formula; symmetry; method; spectral position of the reflectivity minimum [nm]; reflectance R(λ_dip) [%]
ZnGaAl6; P4/mmm; r²SCAN; 740; 76
MnNi2Cu; P4/mmm; r²SCAN; 390; 54
MgAgGa; I4mm; r²SCAN; 550; 64
Y2NiTe; R3m; r²SCAN+rVV10; 520; 33
ScNi2Sn; P6_3/mmc; r²SCAN; 490; 40
Ca3Au4Zn2In2; P-3m1; r²SCAN; 480; 54
LaNiGa3; I-4m2; r²SCAN; 630; 47
Th2Ga; I4/mcm; r²SCAN; 610; 70
9M-BaIrO3; -; r²SCAN; 570; 14
Ba2Ag4SbAs3; P-4m2; r²SCAN; 660; 24
MgPt9Ga2; P4/mmm; r²SCAN; 690; 54
BaN4; P-1; r²SCAN; 410; 23